1. amorphous phase of InGaZnO₄ (270 K/ps quench), Zn atom (bonded to 4 O; 3.80 Å from the defect) at an O vacancy holding one H (charge -1; as H on metal; the missing O was bonded to 2 In and 1 Ga; nearest metals Zn at 1.7 Å, In at 2.0 Å, In at 2.5 Å, Zn at 3.0 Å and Ga at 3.5 Å): HSE06 on r2SCAN geometries (remark: such values missed their lab check; a learned potential made the glass; it may ionize in a larger cell; metals trap two of the electrons, and in HSE06 such forms are almost never as stable as charge +1) quadrupole coupling C_Q of ⁶⁷Zn -13.5 MHz